Task: estimate the LDA result for orthorhombic Au<sub>6</sub>Cu<sub>2</sub>In (space group Immm).
Answer: density of states within about 0.4 eV of the Fermi level 0.297 states/eV per atom